| Crystal | Space group | System | Method | Remark | Result |
|---|---|---|---|---|---|
| L12 MgAg$_3$ | - | - | TPSS | - | polycrystalline shear modulus in the Voigt-Reuss-Hill approximation 33.68 GPa; VRH Young's modulus 89.78 GPa; elastic modulus C$_{11}$ 112.4 GPa; elastic modulus C$_{12}$ 78.10 GPa; elastic modulus C$_{44}$ 52.79 GPa |
| TiSiC2 | P63mc | on the lattice of HfSiC2 | PET-OMAD-S (machine-learned potential) | - | polycrystalline shear modulus in the Voigt-Reuss-Hill approximation 76.56 GPa; VRH Young's modulus 187.5 GPa; elastic modulus C$_{11}$ 236.0 GPa; elastic modulus C$_{12}$ 43.61 GPa; elastic modulus C$_{13}$ 62.05 GPa; elastic modulus C$_{33}$ 213.4 GPa |
| Sn$_3$C$_3$Si$_2$ | P3m1, #156 | - | PET-MAD-S 1.6 (machine-learned potential) | - | polycrystalline shear modulus in the Voigt-Reuss-Hill approximation 59.65 GPa; VRH Young's modulus 152.7 GPa; elastic modulus C$_{11}$ 174.2 GPa; elastic modulus C$_{12}$ 64.94 GPa; elastic modulus C$_{13}$ 82.29 GPa; elastic modulus C$_{33}$ 255.7 GPa |
| CdZn2SeTe2 | P3m1 | - | PET-MAD-S 1.6 (machine-learned potential) | - | polycrystalline shear modulus in the Voigt-Reuss-Hill approximation 19.75 GPa; VRH Young's modulus 51.75 GPa; elastic modulus C$_{11}$ 72.87 GPa; elastic modulus C$_{12}$ 28.79 GPa; elastic modulus C$_{13}$ 29.61 GPa; elastic modulus C$_{33}$ 87.89 GPa |
| MgZnSbI | P3m1 | - | SevenNet-0 (machine-learned potential) | doubtful: it relaxed to a cell whose proportions differ from the given one's by over 8% | polycrystalline shear modulus in the Voigt-Reuss-Hill approximation 7.90 GPa; VRH Young's modulus 21.94 GPa; elastic modulus C$_{11}$ 40.21 GPa; elastic modulus C$_{12}$ 28.33 GPa; elastic modulus C$_{13}$ 24.93 GPa; elastic modulus C$_{33}$ 64.45 GPa |
| Cu$_2$ClI | P3m1, #156 | - | PET-MAD-S 1.6 (machine-learned potential) | - | polycrystalline shear modulus in the Voigt-Reuss-Hill approximation 13.41 GPa; VRH Young's modulus 36.88 GPa; elastic modulus C$_{11}$ 68.91 GPa; elastic modulus C$_{12}$ 41.17 GPa; elastic modulus C$_{13}$ 34.90 GPa; elastic modulus C$_{33}$ 83.23 GPa |
| AlSc$_2$InN$_4$ | I4/mmm, #139 | - | PBEsol | - | polycrystalline shear modulus in the Voigt-Reuss-Hill approximation 143.4 GPa; VRH Young's modulus 350.3 GPa; elastic modulus C$_{11}$ 364.9 GPa; elastic modulus C$_{12}$ 125.8 GPa; elastic modulus C$_{13}$ 133.6 GPa |
| WMo$_2$ | Fmmm, #69 | - | PET-MAD-S 1.6 (machine-learned potential) | - | polycrystalline shear modulus in the Voigt-Reuss-Hill approximation 107.1 GPa; VRH Young's modulus 271.3 GPa; Poisson's ratio (Voigt–Reuss–Hill average) 0.266; polycrystalline longitudinal sound velocity 5.066 km/s; isotropic aggregate V$_S$ 2.860 km/s; Debye temperature (elastic) 376.8 K |